Computed values

single Mg atom on freestanding 1T-HfSe2 monolayer with two Se vacancies at nearest sites on opposite faces, in its adsorbed configuration by r2SCAN+rVV10 (remark: the spin state depends on the k-mesh) → Hirshfeld moment of Mg 0.00 μB, net spin moment 0.0 μB